Compound	Symmetry	Method	Formation energy from the elements [eV per atom]
In2PSb	R-3m	DFT (PBE)	0.02
potassium arsenite (KAsO2)	R-3m	MACE-MPA-0 (machine-learned potential)	-1.17